(100)-oriented beta-Fe$_2$Mo$_3$O$_{12}$ surface, outermost layer O, subsurface O and MoO, from the bulk band edges | r2SCAN+U | electron affinity (EA) 5.67 eV